AgAl0.5Ga0.5Se2 in I-42d, random alloy
functional: r2SCAN
volume: 24.7 Å³ per atom

Sr0.75Ca0.25V3O7 in Pnma, #62, chemically disordered alloy
functional: r²SCAN+U
volume: 13.5 Å³ per atom